Computed values

| formula | symmetry | theory | computed band gap [eV] |
|---|---|---|---|
| Cu2InSnSb2 | R3m, No. 160 | DFT-HSE06 | 0.00 |
| Sr2NbO4 | I4/mmm, No. 139 | DFT-HSE06 | 0.00 |